Calculated properties

Q: What does r2SCAN+rVV10 give for the (201) face of Tc₂OBr₂Cl₄ (C2/m) (remark: perhaps lowered by a distortion)?
A: The surface energy per unit area is 0.17 J/m^2.

Q: What does r2SCAN+rVV10 give for Sr₂MoO₅ (strontium molybdenum oxide) (P2₁/c)?
A: The magnetization M is 0.00 Bohr magnetons per atom.

Task: estimate the r²SCAN result for AgPtAuO₂ (silver platinum gold oxide) (P2/m).
Answer: crystallographic density D_x 11.00 g/cm³, energy above the convex hull of competing phases 201 meV per atom, cohesive energy per atom 3.74 eV atom⁻¹ and DOS(E_F) 0.10 per eV per atom

Q: What does r²SCAN give for GaHfN (gallium hafnium nitride) (Pmn2₁)?
A: The crystallographic density D_x is 10.19 g/cm³, the energy above the convex hull of competing phases is 79 meV per atom, the cohesive energy per atom is 5.86 eV atom⁻¹ and the DOS(E_F) is 0.22 per eV per atom.

Task: estimate the r²SCAN result for TaCoSi₂ (tantalum cobalt silicide) (Pnnm) (remark: the magnetic order is undecided).
Answer: maximum magnetic moment on an individual atom 0.50 μB, magnetization 0.08 T, absolute value of the spin polarization at E_F 15 % and energy gain of the FM state over the most stable alternative spin configuration 2 meV per magnetic atom

Q: What does r2SCAN+DMFT at 600 K with a fixed double counting, paramagnetic give for intermetallic BaTi₂Bi₂ (I4/mmm) (double counting: fixed, bands: r2scan, kelvin: 600)?
A: The DMFT-calculated electronic gap of the paramagnet is 0.0 eV, the largest long-time local moment (z component, paramagnetic DMFT) is 0.62 μB and the largest unscreened (instantaneous) local moment along one axis within DMFT is 1.72 μB.

Task: estimate the r2SCAN+rVV10 result for FePdSnGeS₄ (P2₁/c).
Answer: crystallographic density D_x 5.66 g/cm³, energy above the convex hull of competing phases 58 meV per atom and cohesive energy per atom 4.13 eV atom⁻¹

Task: estimate the r²SCAN result for Mg₂BeO₃ (magnesium beryllium oxide) (Cmc2₁).
Answer: atomic volume 9.8 Å3/atom

Q: What does r2SCAN+U give for Fe₁₉Ga₉O₄₀ (iron gallium oxide) (C2)?
A: The magnetization M is 0.90 Bohr magnetons per atom.

Task: estimate the r2SCAN+rVV10 result for Co₂GaTaS₆ (cobalt gallium tantalum sulfide) (P6₃/mmc).
Answer: atomic volume 16.7 Å3/atom

Task: estimate the r2SCAN+rVV10 result for In2Te3 (Imm2).
Answer: formation enthalpy -0.41 eV atom⁻¹
In experiments on In2Te3 (F-43m), the formation enthalpy is -47 kcal/mol (298 K).

Q: What does PET-MAD, harmonic, on a structure that the potential relaxed and DFT didn't give for ordered Sn₀.₅Ge₀.₅O₂ (Pbcn)?
A: The MLIP-predicted lowest ω_opt(Γ) (< 0 if imaginary) is 107 cm⁻¹, the maximum phonon frequency at Γ from a machine-learned interatomic potential (no NAC) is 769 cm⁻¹, the MLIP-predicted frequency of the softest cell-doubling mode (negative for an unstable mode) is 55 cm⁻¹, the wavenumber of the largest imaginary mode from a machine-learned force field (written as negative, 0 if absent) is 0 cm⁻¹, the upper limit of the phonon spectrum predicted by an ML potential is 784 cm⁻¹ and the average phonon frequency from a machine-learning interatomic potential is 419 cm⁻¹.